harmonic transition-state theory on RPBE//rev-vdW-DF2 run on the reaction Al(Me-amd)(C2H5)2* → Al(Me-amd)(C2H5)* + C2H5* on Al/Sc-terminated Al3Sc(111), Me-amd: N,N'-dimethylacetamidinate finished: base-10 logarithm of the per-site reverse rate constant in s⁻¹ at 300 °C and unit coverages = 2.5, reactive sticking coefficient at 300 °C (log10) = -18.1
harmonic transition-state theory on rev-vdW-DF2 run on the reaction MoOI2* → MoOI* + I* on Mo(321) (remark: this method missed its lab check on barriers) finished: base-10 logarithm of the per-site reverse rate constant in s⁻¹ at 300 °C and unit coverages = 9.1
harmonic transition-state theory on r2SCAN+rVV10//rev-vdW-DF2 run on formation of RuH2(PF3)3* and PF3* from RuH2(PF3)4* on ruthenium (0001) precovered with CO at an areal density of 5.7 × 10¹⁴ cm⁻², surface cell area 1.59 nm² (remark: the same calculation in rev-vdW-DF2 missed its lab check on clean surfaces' barriers; further bonds break past the saddle) finished: base-10 logarithm of the per-site reverse rate constant in s⁻¹ at 300 °C and unit coverages = -3.7, log10 of the probability of reaction per impinging gas molecule at 300 °C, provided the layer does not block it = 0.0
harmonic transition-state theory on optB88-vdW//rev-vdW-DF2 run on reaction Ir(C2H4)(Cp)* → Ir(C2H4)* + (Cp)* on Ir(211) (remark: the same calculation in rev-vdW-DF2 missed its lab check on barriers; no saddle, as the path falls straight to the products) finished: base-10 logarithm of the per-site reverse rate constant in s⁻¹ at 300 °C and unit coverages = 3.5
harmonic transition-state theory on r2SCAN+rVV10//rev-vdW-DF2 run on SiI* → I* + Si* on Si-terminated tetragonal MoSi2(112) (remark: the same calculation in rev-vdW-DF2 missed its lab check on barriers) finished: base-10 logarithm of the per-site reverse rate constant in s⁻¹ at 300 °C and unit coverages = 6.2
harmonic transition-state theory on RPBE//rev-vdW-DF2 run on the reaction cyclo[CH2CH2CH2CHCH]* → cyclo[CH2CH2CHCHCH]* + H* on Cu(111) finished: base-10 logarithm of the per-site reverse rate constant in s⁻¹ at 300 °C and unit coverages = 9.2, reactive sticking coefficient at 300 °C (log10) = -18.9
harmonic transition-state theory on rev-vdW-DF2 run on the reaction Co(NO)* → Co* + NO* on Co/Si-terminated CoSi(100) precovered with 15.4 Si per nm², 1.17 nm² cell (remark: this method missed its lab check on clean surfaces' barriers; the surface itself rearranges; the layer rearranges into a higher form than its reference, and a lower one may exist; the program warned about an electronic state) finished: base-10 logarithm of the per-site reverse rate constant in s⁻¹ at 300 °C and unit coverages = -1.9
harmonic transition-state theory on optB88-vdW//rev-vdW-DF2 run on reaction SiH3SiH2SiH2* → SiH2SiH2* + SiH3* on Si/Ti-terminated C54-TiSi2(131) (axes a < b < c) (remark: the same calculation in rev-vdW-DF2 missed its lab check on barriers; the path may not begin at the reactant's pose) finished: base-10 logarithm of the per-site reverse rate constant in s⁻¹ at 300 °C and unit coverages = 3.8
harmonic transition-state theory on optB88-vdW//rev-vdW-DF2 run on the reaction Al(CH3)3I* → Al(CH3)2I* + CH3* on Al-terminated Al3Ti(110) (remark: the same calculation in rev-vdW-DF2 missed its lab check on barriers; an adsorbate has partly split; only an estimate, as no saddle converged) finished: base-10 logarithm of the per-site reverse rate constant in s⁻¹ at 300 °C and unit coverages = 7.1
harmonic transition-state theory on r2SCAN+rVV10//rev-vdW-DF2 run on elementary step AlHCl2* → AlCl2* + H* at the Al/Ir-terminated (110) surface of IrAl (remark: the same calculation in rev-vdW-DF2 missed its lab check on barriers) finished: base-10 logarithm of the per-site reverse rate constant in s⁻¹ at 300 °C and unit coverages = 11.8, reactive sticking coefficient at 300 °C (log10) = 0.0
harmonic transition-state theory on RPBE//rev-vdW-DF2 run on reaction CuCl* + H* → Cu* + HCl* on Al-terminated θ-CuAl2(001) (remark: the surface itself rearranges) finished: base-10 logarithm of the per-site reverse rate constant in s⁻¹ at 300 °C and unit coverages = 12.7
harmonic transition-state theory on RPBE//rev-vdW-DF2 run on CHNH2* → NH2* + CH* on Si-terminated TaSi2(10-12) finished: base-10 logarithm of the per-site reverse rate constant in s⁻¹ at 300 °C and unit coverages = -6.2